r2SCAN+rVV10 run on isolated (0001)-oriented La₂O₃ film with 6 cation layers, taken from the hexagonal P-3m1 structure, indexed on a 3.9 × 3.9 × 6.1 Å cell, 2×2 cell, bare, doped with 1 Si for La and 1 N for O per 53 Å² cell, dopants in the outermost cation layer (remark: not checked against measurements; includes a lasting rearrangement of the host) finished: site-averaged silicon effective coordination number = 4.0, average nearest-neighbor bond length of Si = 1.698 Å, mean Si Bader charge = 3.12 e, ⟨CN⟩(N–cation) = 4, average nearest-neighbor bond length of N = 2.370 Å, mean N Bader charge = -2.03 e